DFT results

Crystal & Space group & Case & Method & Remark & Result \\
\hline
electron-induced heterolytic cleavage SiF2 → SiF⁺ + F⁻ in the gas phase & - & - & CCSD(T)//ωB97X-D3(BJ) & not checked against measurements & E_th (thermochemical, 0 K) 10.63 eV \\
the gas-phase reaction Si3H8 → SiH3SiH2 + SiH3 & - & - & a collision-limit estimate on r2SCAN-D4//PBE0-D3(BJ) with Lindemann falloff & not checked against measurements & decadic logarithm of the maximum rate coefficient in s⁻¹ at 300 °C in 100 Pa of N2 -7.8 \\
dimerized Si(100) slab (2×1 reconstruction, one terminal H per dimer atom) & - & band of the Si-H stretch of SiH bonded to three Si (one mode per cell) at the reacting site after the step Si-H* + MoO2Cl2 → Si-MoO2Cl* + HCl, 1.2 nm² cell & r2SCAN+rVV10 & the product may have lower forms & d_avg of the bonds involved in the stretching mode 1.488 Å; Cartesian interatomic force constant along the bond 16.5 eV/Å² \\
H at the 52.2° Σ75 (3 -4 0)/(2 -11 10) asymmetric GB in bcc Mo & - & lowest arrangement found, 2.69 solute atoms per nm² & LAK + Landauer transport & the same calculation in r2SCAN missed its lab check on pure metals' clean boundaries & change in specific resistance relative to the clean grain boundary 0.024 fΩ m²; resistance–area product (RA) 1.02 fΩ m²; 1 − T̄ for electrons incident from the (3 -4 0) grain (T̄ = mean transmission probability) 54.1 %; 1 − T̄ for electrons incident from the (2 -11 10) grain (T̄ = mean transmission probability) 53.4 %; Landauer–Büttiker conductance per unit area 0.5257 ×10¹⁵ S/m² \\
(305)/[010] STGB in C11b MoSi2 & - & - & r2SCAN + Landauer transport & this method missed its lab check on pure metals' clean boundaries; a lower structure may exist; sensitive to the cell, as the crystal has few channels; may not be converged & resistance–area product (RA) 12.3 fΩ m²; average electron reflection coefficient 62.3 %; Landauer–Büttiker conductance per unit area 0.05048 ×10¹⁵ S/m² \\
clean C(100)-(2×1) surface of diamond, with symmetric dimers, after uptake of 7.9 H atoms/nm² & - & 1.01 nm² cell & r2SCAN+rVV10 & from a provisional projection; r2SCAN+rVV10's magnetism here may be an artefact & ⟨ICOHP⟩ of intact C–C back bonds, before modification, surface C sites taking up 1 added H -12.84 eV; mean ICOHP of the intact C–C back bonds after modification, for surface C bonded to 1 added H -10.17 eV \\
clean monoclinic HfO2(001) surface & - & etch step HBr(g) → Br (on 2 Hf) + H (on 1 O) (HBr splitting its H-Br bond, starting over Hf and O), 1.06 nm² cell & HSE06-D3(BJ)//r2SCAN+rVV10 & not checked against measurements; the surface is metastable, as it has a lower form & E(product) − E(separated reactants) -1.75 eV \\
N2H4* + I* → NH2NH* + HI* step on the (100) surface of TiN with mixed N/Ti termination & - & - & harmonic transition-state theory on r2SCAN+rVV10//rev-vdW-DF2 & the same calculation in rev-vdW-DF2 missed its lab check on barriers; a lower minimum lies just before the saddle & 200 °C forward rate constant per site at unit coverages, log10(k/s⁻¹) -3.1; 300 °C forward rate constant per site at unit coverages, log10(k/s⁻¹) -0.1; 400 °C forward rate constant per site at unit coverages, log10(k/s⁻¹) 2.0 \\
Dy2O3 & Ia-3 & interstitial Cu & r²SCAN & the spin is unsure; a lower state may be missing & number of unpaired electrons per defect of charge +3 2; number of unpaired electrons per defect of charge +2 1; number of unpaired electrons per defect of charge +1 0.0; number of unpaired electrons per defect of charge 0 1; number of unpaired electrons per defect of charge -1 0.0 \\
perovskite SrTiO3 with 1 Ga and 1 Ta both substituting for Ti per 8 formula units & - & lowest arrangement found, stress-free, space group R-3, pseudocubic axes a ≤ b ≤ c, single domain at 0 K and fixed strain & LDA & the same calculation in r2SCAN+rVV10 missed its lab check; a very soft mode makes the permittivity uncertain along one axis; functionals disagree over twofold along one direction; functionals disagree on whether it's polar; omits the quantum motion that keeps real SrTiO3 non-polar & average static dielectric constant 550; static dielectric tensor component ε_aa 550; static κ along the b axis 550; c-axis static κ 550 \\
cyclo[CH(SiH)CHCHCHCH] adsorbed on Sc/Si-terminated ScSi(010) (axes c < a < b) & - & - & rev-vdW-DF2 & the program warned about an electronic state & maximum C-C bond length within the adsorbate 1.49 Å \\
Zn at the coincidence-type interphase boundary between (111)-oriented Cu and (0001)-oriented, Ta-terminated trigonal Ta2N & - & substituting on the most compressed Cu site, one solute atom per 0.72 nm², matched at 13:9 surface cells, rotated by 13.9°, Ta2N strained by -1.2% and -1.2% & r²SCAN & not checked against measurements; an idealized interface, with no sites tried inside the Ta2N & segregation energy from substitutional solution in bulk copper (negative when the solute is bound) 0.10 eV \\